Calculated properties

## reaction RhCp(CO)2* → RhCp(CO)* + CO* on Rh(211)
rev-vdW-DF2 results
remark: a lower path, on which other bonds change too, may exist; the barrier may be far too high, as the path may not begin at the reactant's lowest pose; it probably has a faster way to split
Rh-C distance in the transition state (breaking bond): 2.56 Å
magnitude of the transition state's imaginary frequency (rigid slab): 210 cm-1
net Bader charge on the adsorbate in the transition state: -0.52 e
zero-point correction to the forward barrier: 0.00 eV